First-principles data

[r2SCAN meta-GGA] TiGeC2 [P63mc] (remark: doubtful: it includes the strain energy of another functional's geometry): E_f = 0.09 eV/atom
[PET-MAD-S 1.6 (machine-learned potential)] Si3CGe2 [Cm]: E_f = 0.26 eV/atom
[PBE+U] Eu2Re3Ru [P63/mmc]: E_f = 0.34 eV/atom
[DFT-LDA] ordered AlP0.5As0.5 [R3m] (remark: doubtful: it includes the strain energy of another functional's geometry): E_f = -0.53 eV/atom